{"compound": "orthorhombic InAsTe", "space_group": "No. 62", "method": "r2SCAN+rVV10", "mean atomic volume [Å³/atom]": 30}
{"compound": "1T-ZrTe₂", "space_group": "No. 164", "method": "rev-vdW-DF2", "total magnetic moment per atom [Bohr magnetons per atom]": 0.0}